First-principles data

Ga2Mg5Ba (Immm) was studied in DFT (PBEsol) (remark: without LO-TO splitting), where its top zone-centre optical mode equals 281 1/cm.